Computed values

HfSiO4 in I41/amd, vacancy of O next to a vacancy of O, charge -1, spin 1/2, about C1 symmetry, nucleus: O with 1 Si at 1.70 Å and 2 Hf at 2.08 to 2.22 Å, 4.08 Å from the atom with the most spin; HSE (remark: this charge is never the stable one); isotropic ¹⁷O hyperfine constant A_iso -15.4 MHz; ¹⁷O axial hyperfine parameter b with A∥ = a + 2b -1.94 MHz; integrated spin magnetization in the atom's Voronoi volume 0.017 electrons; s-orbital spin population in the atom's PAW sphere 0.002 electrons; PAW-sphere p spin population of the atom 0.007 electrons
amorphous Ta2O5 film surface with an areal OH density of 4.7/nm², reaction O-H* + Hf(NMe2)4 → O-Hf(NMe2)3* + HNMe2 (Hf(NMe2)4 = tetrakis(dimethylamido)hafnium) at a full inhibitor layer of bis(dimethylamino)dimethylsilane (bound by SiMe2(NMe2)2 + H* → SiC4H12N* + C2H7N; 3.1 per nm²), less one molecule per cell,, slab cell with a surface area of 1.27 nm²; ωB97M-V//r2SCAN+rVV10 (remark: not checked against measurements; one patch of a glass that a learned potential made; the slab has a lower form); adsorbed-product state energy with respect to the isolated reactants -1.99 eV; overall energy change of reaction from isolated reactants to isolated products -1.50 eV